Computed values

We ran r2SCAN molecular dynamics on the recoil ejection of SiO from the surface of bare β-Si₃N₄(101̄0) after 2 N → 3 O substitution at 0.8 nm⁻² (Si at z_top − 1.21 Å (z_top = highest atom), SiO kicked as one unit along the outward normal with its shared ligands, bonded to the surface via 3 Si-N and 1 O-Si, A = 1.32 nm², T = 0 K, 14.74 eV recoil, single trajectory) and found that its maximum retarding force on the recoiling SiO fragment is 9.62 eV/Å, its SiO displacement along the outward normal at peak force is 0.71 angstrom, its SiO exit angle relative to the normal as it clears the surface is 14 deg, its translational kinetic energy of SiO parallel to the surface at the moment of escape is 0.07 eV, its kinetic energy of the SiO group about its centre of mass as it comes free is 0.20 eV and its kinetic energy in the slab upon escape of the SiO species is 3.06 eV.